Q: What does r2SCAN+rVV10 give for CoTaTe2 (P3m1, no. 156) (at a temperature of 600 K)?
A: The κL ∥ a (within one 100 nm grain) is 6.5 W/m·K, the κL along b in a single 100 nm grain is 6.5 W/m·K and the phonon thermal conductivity in the c direction inside one 100 nm grain is 0.52 W/m·K.

Q: What does r²SCAN give for SrCaSi (Pnma, no. 62) (at a temperature of 600 K)?
A: The κL ∥ a (within one 100 nm grain) is 0.98 W/m·K, the κL along b in a single 100 nm grain is 1.1 W/m·K and the phonon thermal conductivity in the c direction inside one 100 nm grain is 1.1 W/m·K.

Q: What does r2SCAN+U give for K3Ni2F7 (I4/mmm, no. 139) (at a temperature of 300 K)?
A: The κL ∥ a (within one 100 nm grain) is 2.9 W/m·K, the κL along b in a single 100 nm grain is 2.9 W/m·K and the phonon thermal conductivity in the c direction inside one 100 nm grain is 1.2 W/m·K.

Task: estimate the r2SCAN+rVV10 result for MnOSe (Pnma) (at 600 K).
Answer: κL ∥ a (within one 100 nm grain) 11 W/m·K, κL along b in a single 100 nm grain 14 W/m·K and phonon thermal conductivity in the c direction inside one 100 nm grain 0.70 W/m·K

Task: estimate the r2SCAN+U result for MnAuO3 (P21/m, no. 11) (at a temperature of 300 K).
Answer: κL ∥ a (within one 100 nm grain) 7.7 W/m·K, κL along b in a single 100 nm grain 21 W/m·K and phonon thermal conductivity in the c direction inside one 100 nm grain 9.8 W/m·K

Task: estimate the r2SCAN+U result for CrSnO2 (P63/mmc, no. 194) (at a temperature of 300 K) (remark: metallic, and in good metals electrons carry most of the heat; the lattice part leaves out scattering by electrons, so may be too high).
Answer: κL ∥ a (within one 100 nm grain) 22 W/m·K, κL along b in a single 100 nm grain 22 W/m·K and phonon thermal conductivity in the c direction inside one 100 nm grain 5.0 W/m·K

Q: What does r²SCAN give for SrPd(PO4)2 (C2/c, no. 15) (at a temperature of 600 K)?
A: The κL ∥ a (within one 100 nm grain) is 1.2 W/m·K, the κL along b in a single 100 nm grain is 2.3 W/m·K and the phonon thermal conductivity in the c direction inside one 100 nm grain is 1.5 W/m·K.

Task: estimate the r²SCAN result for Ag5MgSbO6 (P-31c, no. 163) (at a temperature of 600 K).
Answer: κL ∥ a (within one 100 nm grain) 0.98 W/m·K, κL along b in a single 100 nm grain 0.98 W/m·K and phonon thermal conductivity in the c direction inside one 100 nm grain 1.7 W/m·K

Q: What does r²SCAN give for PdInTaO6 (P42nm, no. 102) (at a temperature of 300 K)?
A: The κL ∥ a (within one 100 nm grain) is 8.7 W/m·K, the κL along b in a single 100 nm grain is 8.7 W/m·K and the phonon thermal conductivity in the c direction inside one 100 nm grain is 7.5 W/m·K.

Q: What does r²SCAN give for Nd3FeGaS7 (P63, no. 173) (at a temperature of 300 K)?
A: The κL ∥ a (within one 100 nm grain) is 0.58 W/m·K, the κL along b in a single 100 nm grain is 0.58 W/m·K and the phonon thermal conductivity in the c direction inside one 100 nm grain is 1.0 W/m·K.

Q: What does r²SCAN give for BiAlIrO6 (P-31c, no. 163) (at a temperature of 600 K)?
A: The κL ∥ a (within one 100 nm grain) is 2.2 W/m·K, the κL along b in a single 100 nm grain is 2.2 W/m·K and the phonon thermal conductivity in the c direction inside one 100 nm grain is 1.9 W/m·K.

Q: What does r²SCAN give for IrSn4 (P3121) (at 300 K) (remark: metallic, and in good metals electrons carry most of the heat; the lattice part leaves out scattering by electrons, so may be too high)?
A: The κL ∥ a (within one 100 nm grain) is 1.6 W/m·K, the κL along b in a single 100 nm grain is 1.6 W/m·K and the phonon thermal conductivity in the c direction inside one 100 nm grain is 1.9 W/m·K.

Q: What does r²SCAN give for T′-neodymium copper oxide (I4/mmm, no. 139) (at a temperature of 600 K)?
A: The κL ∥ a (within one 100 nm grain) is 3.7 W/m·K, the κL along b in a single 100 nm grain is 3.7 W/m·K and the phonon thermal conductivity in the c direction inside one 100 nm grain is 1.8 W/m·K.

Q: What does r2SCAN+rVV10 give for SrSnS2 (P21/c, no. 14) (at a temperature of 300 K)?
A: The κL ∥ a (within one 100 nm grain) is 2.1 W/m·K, the κL along b in a single 100 nm grain is 1.2 W/m·K and the phonon thermal conductivity in the c direction inside one 100 nm grain is 2.2 W/m·K.

Task: estimate the r2SCAN+rVV10 result for Ba3Mg2Cu2Sb4 (P-3m1, no. 164) (at a temperature of 300 K).
Answer: κL ∥ a (within one 100 nm grain) 2.6 W/m·K, κL along b in a single 100 nm grain 2.6 W/m·K and phonon thermal conductivity in the c direction inside one 100 nm grain 1.9 W/m·K

Task: estimate the r²SCAN result for ZnTe6O13 (R-3) (at 300 K).
Answer: κL ∥ a (within one 100 nm grain) 1.2 W/m·K, κL along b in a single 100 nm grain 1.2 W/m·K and phonon thermal conductivity in the c direction inside one 100 nm grain 0.91 W/m·K